Calculated properties

According to r2SCAN+rVV10, Si3PF [Cmc2_1] has a magnetic moment per atom of 0.0 μ_B/atom.